{"compound": "Mn2 Sn1 W1", "space_group": "No. 225", "method": "DFT (PBEsol)", "remark": "doubtful", "density of states within about 0.2 eV of the Fermi level [states/eV per atom]": 0.334}
{"compound": "Pt1 S4 Zr1", "system": "ultrathin sheet", "method": "SCAN", "electron affinity [eV]": 5.12}